Calculated properties

r2SCAN meta-GGA gives V₆AlSn (No. 123) (remark: the magnetic order is undecided) a net spin moment of 0.1 μ_B/atom. r2SCAN+rVV10 predicts that PtGeS (No. 29) has a net spin moment of 0.0 μ_B/atom. r2SCAN meta-GGA predicts that YAlTeO₆ (No. 163) has a net spin moment of 0.0 μ_B/atom. r2SCAN meta-GGA gives Cd₂OSe (No. 122) a net spin moment of 0.0 μ_B/atom. r2SCAN+U predicts that calcium scandate (No. 227) has a net spin moment of 0.0 μ_B/atom. r2SCAN+rVV10 gives MoTe₄Br (No. 2) a net spin moment of 0.0 μ_B/atom. r2SCAN+U gives LiNiNbO₄ (No. 95) (remark: the magnetic order is undecided) a net spin moment of 0.3 μ_B/atom. DFT (PBEsol) predicts that Ba₁₁(CN₂)₂N₆ (No. 102) has a net spin moment of 0.0 μ_B/atom. r2SCAN+rVV10 predicts that MnInAlS₄ (No. 160) has a net spin moment of 0.0 μ_B/atom. r2SCAN meta-GGA gives Ta5Mn3 (P-4m2) (remark: the magnetic order is undecided) a net spin moment of 0.4 μ_B/atom. r2SCAN meta-GGA predicts that Hf₂NS (No. 194) has a net spin moment of 0.0 μ_B/atom. r2SCAN meta-GGA predicts that Pd₂Te (No. 36) has a net spin moment of 0.0 μ_B/atom. optB86b-vdW predicts that germanium diselenide (No. 164) has a net spin moment of 0.0 μ_B/atom. r2SCAN meta-GGA gives tetradymite-type Sb₂Te₂S (No. 166) a net spin moment of 0.0 μ_B/atom. r2SCAN meta-GGA predicts that Gd₂ReO₅ (No. 85) has a net spin moment of 0.0 μ_B/atom. r2SCAN meta-GGA predicts that Zr₈ON₂ (No. 12) has a net spin moment of 0.0 μ_B/atom. r2SCAN meta-GGA gives ThIr₃B₂ (No. 191) (remark: the magnetic order is undecided) a net spin moment of 0.0 μ_B/atom. r2SCAN meta-GGA predicts that BaZnIn₆ (No. 123) has a net spin moment of 0.0 μ_B/atom. r2SCAN meta-GGA predicts that Ba₂Zr₃S₈ (No. 12) has a net spin moment of 0.0 μ_B/atom. r2SCAN meta-GGA predicts that Ni₂AlGe₃ (No. 115) has a net spin moment of 0.0 μ_B/atom. r2SCAN+U predicts that barium pyrovanadate (No. 2) has a net spin moment of 0.0 μ_B/atom. r2SCAN+U gives MnTi₄(PO₄)₆ (No. 148) (remark: the magnetic order is undecided) a net spin moment of 0.1 μ_B/atom. r2SCAN meta-GGA predicts that Ba₇TiN₆ (No. 60) has a net spin moment of 0.0 μ_B/atom. r2SCAN meta-GGA gives Sr₂Zn₂As₃ (No. 12) a net spin moment of 0.0 μ_B/atom.